DFT results

## Ba2GaRuO6 (Fm-3m)
r2SCAN results
stiffness matrix element C11: 254 GPa
stiffness matrix element C12: 124 GPa
stiffness matrix element C44: 116 GPa

## C36 MgNi2 (P63/mmc)
r2SCAN results
stiffness matrix element C11: 239 GPa
stiffness matrix element C12: 92.8 GPa
stiffness matrix element C13: 81.6 GPa
stiffness matrix element C33: 248 GPa
stiffness matrix element C44: 57.2 GPa

## C4H12Cl4Se2Te (P21/c)
r²SCAN+rVV10 results
stiffness matrix element C46: 1.7 GPa

## CaAgAu2Zn4 (R-3m)
r2SCAN results
stiffness matrix element C11: 148 GPa
stiffness matrix element C12: 84.8 GPa
stiffness matrix element C13: 43.4 GPa
stiffness matrix element C33: 60.5 GPa
stiffness matrix element C44: 14.3 GPa
stiffness matrix element C14: -21.2 GPa

## CaCu2Al3 (Cmcm)
r2SCAN results
stiffness matrix element C11: 95.0 GPa
stiffness matrix element C12: 61.2 GPa
stiffness matrix element C13: 37.8 GPa
stiffness matrix element C22: 139 GPa
stiffness matrix element C23: 57.2 GPa
stiffness matrix element C33: 188 GPa

## Ba2Ag3InAl4 (P-4m2)
r2SCAN results
stiffness matrix element C11: 98.7 GPa
stiffness matrix element C12: 21.1 GPa
stiffness matrix element C13: 44.5 GPa
stiffness matrix element C33: 75.9 GPa
stiffness matrix element C44: 35.9 GPa
stiffness matrix element C66: 18.1 GPa

## Ag6ClF7 (R3)
r2SCAN results
stiffness matrix element C11: 71.6 GPa
stiffness matrix element C12: 55.2 GPa
stiffness matrix element C13: 49.7 GPa
stiffness matrix element C33: 58.3 GPa
stiffness matrix element C44: 11.7 GPa
stiffness matrix element C14: 1.4 GPa

## CaAs3 (P-1)
r2SCAN results
stiffness matrix element C24: -18.8 GPa
stiffness matrix element C25: 6.9 GPa
stiffness matrix element C26: 0.8 GPa
stiffness matrix element C34: 12.9 GPa
stiffness matrix element C35: -0.8 GPa
stiffness matrix element C36: -6.3 GPa

## C5H6NO7V3 (P21)
r²SCAN+rVV10 results
stiffness matrix element C46: -0.1 GPa

## Zr2Zn2InAl (P-6m2)
r2SCAN results
stiffness matrix element C11: 201 GPa
stiffness matrix element C12: 69.3 GPa
stiffness matrix element C13: 72.5 GPa
stiffness matrix element C33: 163 GPa
stiffness matrix element C44: 88.8 GPa

## CaNiSn2 (Cmcm)
r2SCAN results
stiffness matrix element C11: 131 GPa
stiffness matrix element C12: 40.5 GPa
stiffness matrix element C13: 67.4 GPa
stiffness matrix element C22: 79.9 GPa
stiffness matrix element C23: 34.4 GPa
stiffness matrix element C33: 112 GPa

## NiGeSe3 (C2/m)
r²SCAN+rVV10 results
stiffness matrix element C11: 37.2 GPa
stiffness matrix element C12: 12.2 GPa
stiffness matrix element C13: 14.5 GPa
stiffness matrix element C22: 159 GPa
stiffness matrix element C23: 14.2 GPa
stiffness matrix element C33: 26.7 GPa